We ran r2SCAN on the indium ruthenium oxide InRuO4 (space group P21/c, monoclinic) and found that its computed minimum direct band gap is 0.67 eV.